Calculated properties

tetragonal AgK₄Cl₅ (space group I4, #79), (100) surface, 9.5-Å-thick slab by r2SCAN+D4 → theoretical lowest direct band-gap energy E_dir 3.955 eV
orthorhombic barium zinc oxysulfide (space group Pca2₁, #29) by GAM → theoretical lowest direct band-gap energy E_dir 2.160 eV
cubic dimagnesium silicide (space group Fm3̄m, #225), (111) surface, 3.7-Å-thick slab by PBEsol → theoretical lowest direct band-gap energy E_dir 1.057 eV [experiment: bulk Mg2Si (antifluorite, Fm-3m): smallest direct gap 2.27 eV (E0 transition at k = 0, tentative assignment, electroreflectance)]
TlInSe (space group C2/m), (100) surface, 10.8 Å film by HSE06 → theoretical lowest direct band-gap energy E_dir 0.847 eV
monoclinic Ge₅Si (space group P2₁/m, #11), (010) surface, H-passivated thin film, t = 6.0 Å by HSE06 → theoretical lowest direct band-gap energy E_dir 2.099 eV, surface formation energy with respect to the bulk and H₂ molecules 0.249 J/m2
orthorhombic lanthanum disulphide (space group Pnma, #62), (100) surface, 4.0-Å-thick slab by HISS (remark: doubtful: the cells may differ in a second way, such as a distortion that only some of them made, so their differences needn't come from the stated change) → theoretical lowest direct band-gap energy E_dir 4.388 eV
monoclinic CsHSe (space group P2₁/m, #11), (110) surface, 10.8-Å-thick slab by PBEsol → theoretical lowest direct band-gap energy E_dir 2.666 eV
orthorhombic SnZrS₄ (space group Pmn2₁, #31), freestanding sheet, 1-layer-thick film by r2SCAN+rVV10 → theoretical lowest direct band-gap energy E_dir 1.266 eV